{"formula": "HfZr2S3Te3", "sg": "Cm", "xc": "r²SCAN+D3(BJ)", "theoretical band gap [eV]": 0.00}